Formula & Space group & Case & Functional & Density of states within about 0.4 eV of the Fermi energy [states/eV per atom] \\
\hline
RhCoCuAl$_3$ & C2, no. 5 & Rh-site Au, 1 out of 4 & HSE & 0.275 \\